{"formula": "LiMg6MnO8", "sg": "P4/mmm, tetragonal", "case": "chlorine atom occupying an oxygen lattice site (Cl_O) (next to 6 Mg), site fraction 1/16", "xc": "r2SCAN meta-GGA", "electronic density of states near the Fermi level (within about 0.4 eV) [states/eV per atom]": 0.067, "spin polarization P close to the Fermi level [%]": 100, "total magnetic moment per cell [μB]": 9, "maximum site-projected spin moment [μB]": 3.760}
{"formula": "YFe3", "sg": "R-3m, rhombohedral", "case": "cobalt atom occupying an iron lattice site (Co_Fe) (site 1 of 3), x_Co = 11.1%", "xc": "DFT (PBEsol)", "electronic density of states near the Fermi level (within about 0.4 eV) [states/eV per atom]": 1.043, "spin polarization P close to the Fermi level [%]": -16.11, "total magnetic moment per cell [μB]": 14.86, "maximum site-projected spin moment [μB]": 2.122}
{"formula": "MoNbS2Se2", "sg": "P-6m2", "xc": "DFT (PBE)", "electronic density of states near the Fermi level (within about 0.4 eV) [states/eV per atom]": 0.390}
{"formula": "Ti3Ta5C4", "sg": "P3m1, trigonal", "case": "zirconium atom occupying a titanium lattice site (Zr_Ti) (site 3 of 3), x_Zr = 11.1%", "xc": "r2SCAN meta-GGA", "electronic density of states near the Fermi level (within about 0.4 eV) [states/eV per atom]": 0.580}
{"formula": "Th5Bi3", "sg": "P6_3/mcm, hexagonal", "case": "tin atom occupying a bismuth lattice site (Sn_Bi), x_Sn = 16.7%", "xc": "r2SCAN+SOC", "electronic density of states near the Fermi level (within about 0.4 eV) [states/eV per atom]": 1.009}
{"formula": "SnCuO2", "sg": "P4mm, tetragonal", "case": "antimony atom occupying a copper lattice site (Sb_Cu), site fraction 1/8", "xc": "rVV10", "electronic density of states near the Fermi level (within about 0.4 eV) [states/eV per atom]": 0.254}
{"formula": "SnGeSi3", "sg": "R3m, rhombohedral", "case": "aluminum atom occupying a silicon lattice site (Al_Si) (site 2 of 6), site fraction 1/18", "xc": "DFT (PBEsol)", "remark": "doubtful: it relaxed to a cell whose proportions differ from the given one's by over 8%", "electronic density of states near the Fermi level (within about 0.4 eV) [states/eV per atom]": 0.104}
{"formula": "TaTi3Si4", "sg": "Pmmm, orthorhombic", "case": "tungsten atom occupying a tantalum lattice site (W_Ta), site fraction 1/4", "xc": "r2SCAN meta-GGA", "electronic density of states near the Fermi level (within about 0.4 eV) [states/eV per atom]": 0.548}
{"formula": "PtHg4", "sg": "Im-3m, cubic", "xc": "r2SCAN meta-GGA", "electronic density of states near the Fermi level (within about 0.4 eV) [states/eV per atom]": 0.171}
{"formula": "ZrSnSe4", "sg": "Imma, orthorhombic", "case": "neutral zirconium-on-tin antisite (Zr_Sn), 24 atoms per supercell", "xc": "DFT (PBEsol)", "electronic density of states near the Fermi level (within about 0.4 eV) [states/eV per atom]": 0.270}
{"formula": "C15 YIr2", "sg": "Fd-3m, cubic", "case": "silver atom occupying an iridium lattice site (Ag_Ir), site fraction 1/16", "xc": "DFT-LDA", "electronic density of states near the Fermi level (within about 0.4 eV) [states/eV per atom]": 0.695}
{"formula": "NbSi5C3Ge3", "sg": "P3m1, trigonal", "case": "nitrogen atom occupying a carbon lattice site (N_C) (site 3 of 3), x_N = 16.7%", "xc": "GFN1-xTB (tight binding)", "electronic density of states near the Fermi level (within about 0.4 eV) [states/eV per atom]": 0.559}
{"formula": "ThSbTe", "sg": "P4/nmm, tetragonal", "case": "neutral vacant thorium site (Va_Th), 24 atoms per supercell", "xc": "r2SCAN meta-GGA", "electronic density of states near the Fermi level (within about 0.4 eV) [states/eV per atom]": 0.243}
{"formula": "NbW2MoSe8", "sg": "Pmm2, orthorhombic", "xc": "PBE+D3(BJ)", "electronic density of states near the Fermi level (within about 0.4 eV) [states/eV per atom]": 0.267}
{"formula": "Ti2CoNiSi2", "sg": "Pmn2_1, orthorhombic", "xc": "r2SCAN meta-GGA", "remark": "doubtful: the average over energy may be far from the value at the Fermi level itself, and can even change the other way", "electronic density of states near the Fermi level (within about 0.4 eV) [states/eV per atom]": 0.649}
{"formula": "TaW2C3", "sg": "P-6m2", "xc": "r2SCAN meta-GGA", "electronic density of states near the Fermi level (within about 0.4 eV) [states/eV per atom]": 0.352}
{"formula": "Fe3Pt4Ni5", "sg": "Pmmm, orthorhombic", "case": "zinc atom occupying a platinum lattice site (Zn_Pt) (site 1 of 2), x_Zn = 25%", "xc": "r2SCAN meta-GGA", "electronic density of states near the Fermi level (within about 0.4 eV) [states/eV per atom]": 0.614, "spin polarization P close to the Fermi level [%]": -53.50, "total magnetic moment per cell [μB]": 14.41, "maximum site-projected spin moment [μB]": 3.377}
{"formula": "B1 zirconium(III) nitride", "case": "phosphorus atom occupying a nitrogen lattice site (P_N), x_P = 6.25%", "xc": "vdW-DF2", "electronic density of states near the Fermi level (within about 0.4 eV) [states/eV per atom]": 0.334}
{"formula": "KFe2S3", "sg": "Cmcm, orthorhombic", "xc": "DFT (PBEsol)", "remark": "doubtful", "electronic density of states near the Fermi level (within about 0.4 eV) [states/eV per atom]": 0.601}
{"formula": "TiRhCu2Al8", "sg": "P422, tetragonal", "case": "neutral vacant aluminum site (Va_Al), 24 atoms per supercell", "xc": "DFT (PBE)", "electronic density of states near the Fermi level (within about 0.4 eV) [states/eV per atom]": 0.463}
{"formula": "rock salt yttrium monoselenide", "sg": "Fm-3m, cubic", "xc": "r2SCAN meta-GGA", "electronic density of states near the Fermi level (within about 0.4 eV) [states/eV per atom]": 0.498}
{"formula": "In2MnFeO6", "sg": "P-6m2, hexagonal", "case": "neutral vacant indium site (Va_In), 30 atoms per supercell", "xc": "DFT (PBE)", "electronic density of states near the Fermi level (within about 0.4 eV) [states/eV per atom]": 0.249, "total magnetic moment per cell [μB]": 21.49, "maximum site-projected spin moment [μB]": 3.334}
{"formula": "HfNbZr2O8", "sg": "Fmm2, orthorhombic", "case": "neutral hydrogen interstitial (H_i), 24 atoms per supercell", "xc": "DFT (PBE)", "remark": "doubtful", "electronic density of states near the Fermi level (within about 0.4 eV) [states/eV per atom]": 0.185}
{"formula": "Pb3Si2C", "sg": "I-4m2", "case": "neutral Pb vacancy (next to 4 Si), 30-atom cell", "xc": "DFT (PBE)", "electronic density of states near the Fermi level (within about 0.4 eV) [states/eV per atom]": 0.260}